Computed values

amorphous InGaZnO4 of low density (5.24 g/cm³), In atom (neighbours O at 2.11, 2.15, 2.33 and 2.34 Å; nearest metal Ga at 2.95 Å; 1.94 Å from the defect) with the most spin in its sphere at an O vacancy (charge +1; the missing O was bonded to 1 In, 1 Ga and 2 Zn; nearest metals In at 1.9 Å, Zn at 2.3 Å, Zn at 2.4 Å, Ga at 2.7 Å and Zn at 3.6 Å) by DFT (r2SCAN) (remark: not checked against measurements; a learned potential made the glass; this method's Ga and In couplings were 30 to 70% too small in two measured radicals; the isotropic part lacks core polarization; this form is never the stable one in HSE06) → isotropic ¹¹⁵In hyperfine coupling 5544 MHz, principal ¹¹⁵In hyperfine value (smallest in size) 5461 MHz, principal ¹¹⁵In hyperfine value (middle in size) 5468 MHz, principal ¹¹⁵In hyperfine value (largest in size) 5702 MHz